Calculated properties

Q: What does LAK on r2SCAN geometries give for a Ga atom (bonded to 5 O; 3.08 Å from the defect) at interstitial H (charge -1; as H on metal; nearest metals Ga at 1.6 Å, Zn at 2.5 Å, Zn at 2.8 Å, Ga at 3.1 Å and Ga at 3.2 Å) in amorphous InGaZnO4 (cooled at 270 K/ps) (remark: such values missed their lab check; a learned potential made the glass; usually not the lowest form at this charge)?
A: The quadrupole coupling C_Q of ⁷¹Ga is -9.4 MHz.